1. PaVCl<sub>6</sub> (space group C2/m): r2SCAN+U+rVV10 electron effective mass along [10−1] 1.1 m0